Calculated properties

Formula & Space group & Case & Theory & Remark & Result \\
\hline
amorphous multicomponent oxide with In, Ga and Zn cations in a mole ratio of 3:1:1 & - & O atom (neighbours In at 2.15 Å (which has 5 O), In at 2.17 Å (5 O), In at 2.27 Å (6 O), In at 2.38 Å (6 O); 2.65 Å from the defect) at an O vacancy (charge +2; the missing O was bonded to 4 In; nearest metals In at 2.2 Å, In at 2.4 Å, In at 2.5 Å, In at 2.8 Å and Zn at 3.3 Å) & LAK with a full core hole on r2SCAN geometries & such values missed their lab check; a learned potential made the glass; includes a lasting rearrangement of the glass & oxygen K-edge absorption threshold shift ΔE relative to the same atom in the absence of the defect -0.43 eV; O K-edge XAS spectral centroid relative to that of the same atom in the absence of the defect -0.35 eV \\
Mg at the Σ9 (114)[1-10] symmetric tilt grain boundary in bcc W & - & substituting for W, 2.35 solute atoms per nm² & LAK + Landauer transport & the same calculation in r2SCAN missed its lab check on pure metals' clean boundaries; the functionals differ widely on the added resistance; may not be converged & RA_doped − RA_clean 0.18 fΩ m²; area-specific resistance 1.72 fΩ m²; ⟨R⟩, average electron reflection probability 56.9 %; specific Landauer conductance (per unit area) 0.3302 ×10¹⁵ S/m² \\
C & Fd-3m & substitutional Pd atom (PdC), net spin 0 μB at charge +2 and 1 μB at charge +1 & DD-r2SCAN & - & mass-weighted lattice relaxation ΔQ between the +2 and +1 charge states 1.34 amu^½ Å; largest atom displacement on changing charge state, +2/+1 0.12 Å \\
c-In2O3 & - & Zn–Zr defect pair (ZnIn–ZrIn), charge +1, spin 1/2, on the In site with 6 O at a mean 2.19 Å and the In site with 6 O at a mean 2.19 Å, about C1 symmetry, nucleus: In with 6 O at 2.15 to 2.19 Å, 2.17 Å from the atom with the most spin & PBEsol on HSE06 geometries & the isotropic part lacks core polarization & ¹¹⁵In isotropic hyperfine constant -105 MHz; anisotropic ¹¹⁵In hyperfine interaction constant b (A∥ = a + 2b) -2.33 MHz \\
Si nitride Si-N scission by HF (Si(OH)3-NHSiH3 cluster, aqueous phase) & - & 1 further explicit water, etchant at 1 mol/L, associative path & B3LYP-D4/C-PCM & this method missed its lab check; ωB97M-V's Si-N barriers are far below those from measured etch rates & free energy rise between the two structures that determine the ωB97M-V barrier (25 °C) 67.9 kJ/mol \\
4H-SiC & - & Ti–C defect pair (Ti_Si–C_i), 4H polytype, charge -1, spin 1/2, on the quasi-cubic site of Si, about Cs symmetry, nucleus: C with 4 Si at 1.83 to 1.90 Å, 2.61 Å from the atom with the most spin, mean of 2 alike & HSE06 hybrid DFT & - & smallest-magnitude principal component of the carbon-13 HFC tensor 21.4 MHz; principal ¹³C hyperfine coupling constant of intermediate magnitude 21.7 MHz; principal ¹³C hyperfine coupling constant of largest magnitude 28.5 MHz; core contribution to A_iso(¹³C) -1.60 MHz \\
SiBrN(CH3)2 adsorbed on Si-terminated C49-TiSi2(021) (axes a < c < b) & - & - & r2SCAN+rVV10//rev-vdW-DF2 & the same calculation in rev-vdW-DF2 missed its lab check & formation energy, gas references CH4, NH3, SiH4, HBr and H2 -0.37 eV \\
a single Bi adatom on bare NiAl(110) & - & - & transition-state theory on r2SCAN+rVV10 & this method missed its lab check on barriers & jump rate per path in the next-easiest direction after the easiest at 25 °C 320 s⁻¹; jump rate per path in the next-easiest direction after the easiest at 100 °C 27000 s⁻¹; jump rate per path in the next-easiest direction after the easiest at 250 °C 4.2e+06 s⁻¹; jump rate per path in the next-easiest direction after the easiest at 400 °C 7e+07 s⁻¹ \\
Cl adatom on O-precovered, Si-terminated NbSi2(10-12) (13.7 O/nm²) & - & 1.53 nm² cell & rev-vdW-DF2 & the surface itself rearranges; the layer rearranges into a lower form than its reference; the layer has a lower arrangement that the search missed; may include a further rebuilding of the surface & smallest bond length between Cl of the adsorbate and Si of the surface 2.02 Å \\
amorphous In-Zn mixed oxide with a molar In-to-Zn ratio of 1:5 & - & O atom (bonded to 1 In and 3 Zn; 2.87 Å from the defect) at an O vacancy with one H 2.6 Å away (charge +1; as H on metal; the missing O was bonded to 1 In and 3 Zn; the metals nearest to the vacant site are Zn at 2.4 Å, Zn at 2.6 Å, Zn at 2.7 Å, In at 2.9 Å and Zn at 3.1 Å) & LAK on r2SCAN geometries & such values missed their lab check; a learned potential made the glass; includes a lasting rearrangement of the glass; the sign means little, as η is near 1 & ¹⁷O quadrupolar coupling constant C_Q -1.88 MHz \\
monoclinic ZrO2(-111) hydroxylated to 4.5 bridged OH groups/nm² & - & surface O atom (bonded to H and Zr, and to C of the adsorbate; 0.4 Å above the adsorbate-free surface's top heavy atom) beside intact adsorbed benzaldehyde, coverage 0.75 per nm² & r2SCAN ΔSCF on r2SCAN+rVV10 geometries & its lab check passed, but had no case like this; a bond of the surface opens & EB(O 1s) (adsorbate-free surface E_vac = 0, calibrated to one experimental line) 537.71 eV; O 1s core-level shift with respect to the substrate line 3.05 eV; O 1s XPS shift due to initial-state effects, measured from the substrate's own peak 1.90 eV; core-hole screening contribution to the O 1s BE shift relative to the substrate signal 1.15 eV \\
alpha-cristobalite SiO2 (101) surface carrying 4.9 × 10¹⁴ single silanols/cm² & - & band of the Hf-N stretch of NH2 bonded to Hf and N (one mode per cell) at the reacting site after the step O-HfCl3* + N2H4 → O-HfCl2(NHNH2)* + HCl (earlier: HfCl4 binds at O-H and loses Cl as HCl), 1.6 nm² cell & r2SCAN+rVV10 & such values missed their lab check in r2SCAN+rVV10; the product may have lower forms; less sure, as it couples to atoms that were held & harmonic normal-mode frequency 353 1/cm; ν̃_harm with H replaced by ²H 332 1/cm \\
gas-phase oxidative addition of HF to Rh(CH2CHCH2)(CO) to form RhH(CH2CHCH2)F(CO) & - & - & r2SCAN-D4//ωB97X-D3(BJ) & the same calculation in ωB97M-V missed its lab check on activation energies & activation enthalpy at 298 K relative to the separated reactants on the singlet surface 2.5 kJ/mol \\
protolytic elimination of HCl from Ta(NH2)2Cl3 + NH3 to form Ta(NH2)3Cl2 in the gas phase & - & - & transition-state theory with Eckart tunneling on ωB97M-V//ωB97X-D3(BJ) & this method missed its lab check on rates & log10 of the high-pressure-limit rate constant (cm³ molecule⁻¹ s⁻¹) at 100 °C -19.4; log10 of the high-pressure-limit rate constant (cm³ molecule⁻¹ s⁻¹) at 200 °C -18.2; log10 of the high-pressure-limit rate constant (cm³ molecule⁻¹ s⁻¹) at 300 °C -17.4; log10 of the high-pressure-limit rate constant (cm³ molecule⁻¹ s⁻¹) at 400 °C -16.8 \\
ZrHfO4 & Pc & Ta–O defect pair (Ta_Hf–O_i), polar orthorhombic phase, Hf and Zr in alternate (001) planes, charge -2, spin 1/2, about C1 symmetry, nucleus: Hf with 8 O at 2.10 to 2.59 Å, 3.32 Å from the atom with the most spin & r2SCAN on HSE06 geometries & - & integrated spin magnetization in the atom's Voronoi volume 0.029 electrons \\
interstitial H near the Si(001)/Al2O3 interface & - & 6.3 Å into the amorphous Al2O3 from interface 1, the upper (001) face of Si against Al2O3, bonded to 1 O at charge +1, bonded to 2 Al at charge -1, Fermi level at the VBM of Si, against H2 molecules & HSE06 hybrid DFT & one site in one model; its depth differs with its charge; not checked against measurements & ΔEf, charge state -1 1.56 eV \\
OsAl & Pm-3m & randomly placed Os atoms on Al sites, 6.1 per 100 lattice sites, or 12% of the Al sites, begun with parallel moments & DFT (PBEsol) & relaxed without spin & typical Al–Al nearest-neighbor distance 2.94 Å; typical shortest Al–Os distance for each Al atom 2.57 Å; typical Os–Os nearest-neighbor distance 2.64 Å \\
protonolysis reaction WBr5 + (CH3)3CNH2 → W((CH3)3CNH)Br4 + HBr in the gas phase & - & - & ωB97X-D3(BJ) & - & interatomic distance R(W-N) of the newly created bond in the first product 1.85 Å; Mayer bond order between the newly bonded W and N atoms in the first product 1.42; Hirshfeld charge of W in the first product 0.46 e; new H–Br bond length in the second product 1.42 Å; Mayer bond order of the new H-Br bond in the second product 0.99 \\
amorphous multicomponent oxide with In, Ga and Zn cations in a mole ratio of 4:1:1 & - & In atom (bonded to 5 O at 2.07 to 2.25 Å), defect-free, quenched sample 6 & r2SCAN with semicore states & such values missed their lab check, which had only other elements; a learned potential made the glass & ¹¹⁵In C_Q 374 MHz \\
decomposition of chemisorbed or physisorbed Hf(NH3)Cl3 to surface-bound Hf(NH3)Cl2 and Cl on Hf/N-terminated HfN(100) & - & - & rev-vdW-DF2 & this method missed its lab check & activation energy from the adsorbed reactant 0.41 eV \\
monolayer H-terminated Ge(110) (one H per top Ge atom) after uptake of a further 4.4 H atoms per nm² & - & 1.36 nm² cell & r2SCAN+rVV10 & a rebuilt layer, which a real surface needn't reach & mean Bader charge before the modification, lifted surface Ge bonded to 1 H of the added atoms 0.31 e; average Bader charge after modification on lifted surface Ge bonded to 1 added H 0.97 e \\
shorted metal-ferroelectric-metal structure of Pca2_1 Hf0.5Zr0.5O2(001) with Mo(110) as top and bottom electrodes & - & 8 cation planes thick, ordered alloy, bcc Mo strained to fit the film, single domain, polarization counted from cubic fluorite, with In in place of all the outermost cations and 1/2 O removed for each outermost cation at its top interface, at the bottom electrode & RPBE on r2SCAN+rVV10 geometries & the same calculation in r2SCAN+rVV10 missed its lab check; an interface reacted; includes any change in the interface's bonding & switching-induced shift of the electron injection barrier (P away from minus toward the electrode) 0.29 eV \\
Ga on Si's site near the interface of Si3N4 on the polar faces of GaN & - & 4.0 Å into the amorphous Si3N4 from interface 1, the Ga face, (0001), of GaN against Si3N4, at a site bonded to 4 N & TASK & one site in one model; one charge is only metastable; the glass itself may hold the carrier; its rebonding leaves an atom further out short of a bond; involves a charge at which the stack's own anions bond to each other; the same calculation in HSE06 missed its lab check & thermodynamic charge transition level ε(+1/0) referenced to the GaN valence band maximum 0.18 eV; thermodynamic charge transition level ε(+1/-1) referenced to the GaN valence band maximum 0.28 eV \\
aqueous cleavage of the Si-Si bond of Si(OH)F-Si on an edge of a ten-atom cage cut from silicon and capped with H, as on a (100) face (a cluster model of silicon) by acid hydrolysis with H3O⁺ & - & 3 further explicit waters, etchant at 1 mol/L, an alternative to the lowest path found, direct path with no adduct & r2SCAN-D4/SMD//B3LYP-D4 & this method missed its lab check; probably too high, as the hydronium must stay beside the bond & Gibbs free energy barrier at 25 °C (largest rise from the reactants or any preceding minimum) 125.3 kJ/mol \\